Computed values

At the r²SCAN+rVV10 on rescaled r²SCAN geometries level, Br trapped at a vacancy of N in Ti2N in P42/mnm (Br next to 6 Ti) (remark: not checked against measurements) shows a ZPE-uncorrected E_bind(Br_i–vacancy) with attraction taken as positive of 1.80 eV and a Br–vacancy binding energy (relative to interstitial Br, positive for attraction, with r2SCAN ZPE correction) of 1.80 eV.
At the RPBE on rescaled r²SCAN geometries level, Br trapped at a vacancy of Si in IrSi in Pnma (Br next to 6 Ir and 4 Si) (remark: not checked against measurements; the lowest interstitial has a host atom off its site, which may take a high barrier to reach; the small cell strains the interstitial, raising its energy) shows a ZPE-uncorrected E_bind(Br_i–vacancy) with attraction taken as positive of 4.79 eV and a Br–vacancy binding energy (relative to interstitial Br, positive for attraction, with r2SCAN ZPE correction) of 4.79 eV.
According to DFT-r2SCAN, bromine trapped by the aluminum vacancy in RhAl in Pm-3m (Br coordinated by 8 Rh and 6 Al) (remark: not checked against measurements; the small cell strains the interstitial, raising its energy) has a ZPE-uncorrected E_bind(Br_i–vacancy) with attraction taken as positive of 5.74 eV and an interstitial Br–vacancy binding energy including zero-point energy (positive = attractive) of 5.76 eV.